DFT results

According to PET-MAD-S 1.6 (machine-learned potential), CoRuCuAl2 (P4mm) (+1.8% shear strain between [001] and [100]) has an elastic strain energy of 1.606 meV atom⁻¹ and a σ_shear of 2.348 GPa.
According to SevenNet-0 (machine-learned potential), LaWO4 (lanthanum tungsten oxide) (C2/c, monoclinic) (under biaxial strain of +2% in the (010) plane) has an elastic strain energy of 6.953 meV atom⁻¹ and an average of the two in-plane principal stresses (tension taken as positive) of 3.911 GPa.
At the PET-OMAD-S (machine-learned potential) level, HfGeO4 (I41/a) (+1.2% biaxial strain in the (110) plane) shows an elastic strain energy of 3.215 meV atom⁻¹ and an average of the two in-plane principal stresses (tension taken as positive) of 4.123 GPa.
According to DFT-LDA, intermetallic HfFe5 (F-43m, cubic) (under biaxial strain of +2% in the (001) plane) has an elastic strain energy of 8.562 meV atom⁻¹ and an average of the two in-plane principal stresses (tension taken as positive) of 5.660 GPa.
At the EAM (force field) level, intermetallic CuMo8 (I4/mmm, tetragonal) (+1.5% [110] uniaxial strain, lateral dimensions fixed) shows an elastic strain energy of 3.861 meV atom⁻¹ and a uniaxial normal stress (compression negative) of 5.295 GPa.
At the PET-OMat-S (machine-learned potential) level, rock salt zinc(II) oxide (-1.5% uniaxial deformation along [001]) shows an elastic strain energy of 0.785 meV atom⁻¹ and a uniaxial normal stress (compression negative) of -1.613 GPa.
According to r2SCAN meta-GGA, Ta3NbO10 (tantalum niobium oxide) (P1, triclinic) (+3% [100] uniaxial strain, lateral dimensions fixed) has an elastic strain energy of 6.842 meV atom⁻¹ and a uniaxial normal stress (compression negative) of 6.476 GPa.
At the MEAM (force field) level, intermetallic Co4Pd (I4/mmm, tetragonal) (under biaxial strain of -1.5% in the (100) plane) shows an elastic strain energy of 6.540 meV atom⁻¹ and an average of the two in-plane principal stresses (tension taken as positive) of -5.962 GPa.
According to PBEsol+D3(BJ), CdHg3S4 (cadmium mercury sulfide) (R3m, rhombohedral) (+0.8% uniaxial deformation along [1-100]) has an elastic strain energy of 0.169 meV atom⁻¹ and a uniaxial normal stress (compression negative) of 0.276 GPa.
At the MACE-MPA-0+D3(BJ) (machine-learned potential) level, α-Bi2SeO5 (Aem2) (+5.4% shear strain between [001] and [100]) shows an elastic strain energy of 4.124 meV atom⁻¹ and a σ_shear of 1.516 GPa.
According to PET-OMat-S (machine-learned potential), KErO2 (potassium erbium oxide) (R-3m, rhombohedral) (+0.8% uniaxial deformation along [0001]) has an elastic strain energy of 0.418 meV atom⁻¹ and a uniaxial normal stress (compression negative) of 1.055 GPa.
At the DFT (PBEsol) level, Cs2Cu2ZrTe4 (cesium copper zirconium telluride) (C222, orthorhombic) (under biaxial strain of -1.5% in the (001) plane) shows an elastic strain energy of 2.876 meV atom⁻¹ and an average of the two in-plane principal stresses (tension taken as positive) of -0.842 GPa.
According to PET-OMAD-S (machine-learned potential), intermetallic MgPd3Cu2 (P-3m1, trigonal) (under biaxial strain of +3% in the (10-10) plane) has an elastic strain energy of 14.67 meV atom⁻¹ and an average of the two in-plane principal stresses (tension taken as positive) of 5.563 GPa.
According to PET-OMat-S (machine-learned potential), D03-ordered triiron aluminide (+2% (111) biaxial strain, out-of-plane dimension fixed) has an elastic strain energy of 9.919 meV atom⁻¹ and an average of the two in-plane principal stresses (tension taken as positive) of 6.395 GPa.
According to revTPSS, In3 N1 P2 (P3m1, trigonal) (under biaxial strain of +1.6% in the (0001) plane) has an elastic strain energy of 3.620 meV atom⁻¹ and an average of the two in-plane principal stresses (tension taken as positive) of 2.031 GPa.
At the BLYP+D3 level, Cd3 Mg1 S2 Te2 (Pmm2, orthorhombic) (under biaxial strain of +1.6% in the (100) plane) shows an elastic strain energy of 3.246 meV atom⁻¹ and an average of the two in-plane principal stresses (tension taken as positive) of 1.124 GPa.